GGA-PBEsol predicts that CrFeCo₄Al₂ (space group #166) has an E_f of -0.29 eV/atom.